Computed values

crystal & case & theory & remark & result \\
\hline
bare (110) face of tungsten & reaction Y(MeCp)3 → C18H20Y* + H* (by C-H scission; Y(MeCp)3 = tris(methylcyclopentadienyl)yttrium) at a full inhibitor layer of aniline (bound by aniline → C6H6N* + ½ H2; 2.7 per nm²), less one molecule per cell,, 1.48 nm² cell & r²SCAN+rVV10 & an unconfirmed saddle & C–H distance between the reacting atoms in the transition state 1.43 Å; H–W distance between the reacting atoms in the transition state 1.87 Å; C–W distance between the reacting atoms in the transition state 2.29 Å \\
bare (0001) face of ruthenium & reaction Hf(NMe2)4 → C8H23HfN4* + H* (by C-H scission; Hf(NMe2)4 = tetrakis(dimethylamido)hafnium) at a full inhibitor layer of diethyl disulfide (bound by Et2S2 → 2 C2H5S*; 2.5 per nm²), less one molecule per cell,, 1.57 nm² cell & r²SCAN+rVV10 & an unconfirmed saddle & C–H distance between the reacting atoms in the transition state 1.59 Å; H–Ru distance between the reacting atoms in the transition state 2.06 Å; C–Ru distance between the reacting atoms in the transition state 2.43 Å \\
bare Cu(111) & reaction Ru(EtCp)2 → C14H17Ru* + H* (by C-H scission; Ru(EtCp)2 = bis(ethylcyclopentadienyl)ruthenium) at a full inhibitor layer of 1,2,4-triazole (bound by triazole → C2H2N3* + ½ H2; 5.4 per nm²), less one molecule per cell,, 1.48 nm² cell & r²SCAN+rVV10 & an unconfirmed saddle; the inhibitors move aside, over an unknown barrier & C–H distance between the reacting atoms in the transition state 1.64 Å; H–Cu distance between the reacting atoms in the transition state 1.65 Å; C–Cu distance between the reacting atoms in the transition state 1.96 Å \\